Computed values

delta′-niobium(III) nitride (space group P63/mmc, No. 194), substitutional As on the Nb site, substituted fraction x = 1/24
functional: mBEEF
remark: doubtful: it includes the strain energy of another functional's geometry
ΔE_sub: 5.11 eV

CuGe2As3 (space group Cm, No. 8), substitutional Se on the As site (next to 2 Cu and 2 Ge), substituted fraction x = 1/15
functional: r2SCAN
ΔE_sub: 0.13 eV

KCuZrSe3 (space group Cmcm, No. 63), substitutional As on the Se site (3-fold site), substituted fraction x = 1/18
functional: r2SCAN+D3(BJ)+SOC
remark: doubtful: it includes the strain energy of another functional's geometry
ΔE_sub: 1.96 eV

alpha-UCdO4, substitutional Tl on the Cd site, substituted fraction x = 1/4
functional: PBEsol
ΔE_sub: 1.52 eV

BaLa2SnO6 (space group P21/c), V substituting for Sn, 1 in 4
functional: r2SCAN
ΔE_sub: -2.01 eV

In7NP6 (space group Cm, No. 8), substitutional Sb on the P site (site 3 of 3), substituted fraction x = 1/12
functional: mBEEF
remark: doubtful: it includes the strain energy of another functional's geometry
ΔE_sub: 0.66 eV

LaBiO2Te (space group I4mm, No. 107), substitutional Pb on the Bi site, substituted fraction x = 1/5
functional: r2SCAN
ΔE_sub: 0.01 eV

BaCF (space group C2/m, No. 12), substitutional B on the C site, substituted fraction x = 1/8
functional: HSE06
ΔE_sub: 2.49 eV

Ta2Pt9In (space group P4/mmm, No. 123), substitutional Zr on the Ta site, substituted fraction x = 1/4
functional: PET-OMat-S (machine-learned potential)
ΔE_sub: -1.61 eV

Bi4Sb2S2Te7 (space group P1), Cd substituting for Bi (site 3 of 4), 1 in 8
functional: r2SCAN+D3(BJ)
remark: doubtful: it includes the strain energy of another functional's geometry
ΔE_sub: 0.04 eV

W2C (space group P-31m), Sc substituting for W, 1 in 18
functional: N12
ΔE_sub: -1.22 eV

MgP2 (space group Cmce), Sb substituting for P (3-fold site), 1 in 48
functional: HSE06
ΔE_sub: 0.96 eV

Cr23C6 (space group Fm-3m), Mg substituting for Cr (4-fold site), 1 in 23
functional: PET-OMat-S (machine-learned potential)
ΔE_sub: 1.61 eV

AgAlTe2 (space group I-42d), Bi substituting for Ag, 1 in 8
functional: PBEsol
ΔE_sub: 1.72 eV

iron disilicide (space group P4/mmm, No. 123), substitutional Pt on the Si site, substituted fraction x = 1/16
functional: r2SCAN
ΔE_sub: 0.12 eV

YbCoIn5 (space group P4/mmm, No. 123), substitutional Pb on the In site (12-fold site), substituted fraction x = 1/20
functional: PBEsol
ΔE_sub: 0.21 eV

ordered CdSe0.75Te0.25 (space group Pc, No. 7), substitutional P on the Se site (site 1 of 3), substituted fraction x = 1/12
functional: PET-OMat-S (machine-learned potential)
ΔE_sub: 1.53 eV

Cs2PdH2 (space group Pnnm, No. 58), substitutional Au on the Pd site, substituted fraction x = 1/6
functional: LDA
remark: doubtful: it includes the strain energy of another functional's geometry
ΔE_sub: 0.75 eV

ordered Sr0.5Ca0.5Bi3 (space group P4/mmm, No. 123), substitutional La on the Sr site, substituted fraction x = 1/4
functional: PBEsol
remark: doubtful
ΔE_sub: -0.40 eV

Hf7C3 (space group R-3m, No. 166), substitutional Nb on the Hf site (site 2 of 4), substituted fraction x = 1/28
functional: MS-B86bl
remark: doubtful: it includes the strain energy of another functional's geometry
ΔE_sub: 0.41 eV

ordered CaPd2Ge1.5Si0.5 (space group C222, No. 21), substitutional Zr on the Ca site, substituted fraction x = 1/6
functional: r2SCAN+SOC
remark: doubtful: it includes the strain energy of another functional's geometry
ΔE_sub: 0.77 eV

ordered Nb2In0.5Ga0.5B (space group P-6m2, No. 187), substitutional Pb on the In site, substituted fraction x = 1/4
functional: r2SCAN
ΔE_sub: 0.34 eV

keatite (silicon(IV) oxide), substitutional As on the Si site (site 1 of 2), substituted fraction x = 1/12
functional: SevenNet-l3i5+D3(BJ) (machine-learned potential)
ΔE_sub: 6.36 eV

ZrSnS2Se2 (space group Cc, No. 9), substitutional Sb on the Sn site, substituted fraction x = 1/4
functional: LDA
remark: doubtful: it includes the strain energy of another functional's geometry
ΔE_sub: 0.46 eV

B20 nickel monosilicide, substitutional In on the Ni site, substituted fraction x = 1/16
functional: mBEEF
remark: doubtful: it includes the strain energy of another functional's geometry
ΔE_sub: 5.18 eV

Y2Sc2BBr5 (space group C2/m, No. 12), substitutional Se on the Br site (next to 3 Sc and 1 Y), substituted fraction x = 1/15
functional: r2SCAN
ΔE_sub: -0.28 eV

Sc2GeSe4 (space group R3m), S substituting for Se (site 1 of 4), 1 in 16
functional: HSE06
remark: doubtful: it includes the strain energy of another functional's geometry
ΔE_sub: 0.15 eV

ordered PdGe0.25Si0.75 (space group Pm, No. 6), substitutional Sn on the Si site (site 3 of 3), substituted fraction x = 1/12
functional: PBEsol
ΔE_sub: 0.35 eV

hafnium triselenide (space group P21/m, No. 11), substitutional B on the Se site (site 3 of 3), substituted fraction x = 1/24
functional: rVV10
remark: doubtful
ΔE_sub: 3.80 eV

GaAlBN3 (space group P21), Zn substituting for B, 1 in 6
functional: r2SCAN
ΔE_sub: 4.26 eV

Cu3NbS3Se (space group R3m, No. 160), substitutional Co on the Cu site, substituted fraction x = 1/12
functional: PBEsol
ΔE_sub: 0.63 eV

Ga2B4As3Sb3 (space group P3m1, No. 156), substitutional Si on the B site (site 3 of 4), substituted fraction x = 1/12
functional: LDA
remark: doubtful: it includes the strain energy of another functional's geometry
ΔE_sub: 0.95 eV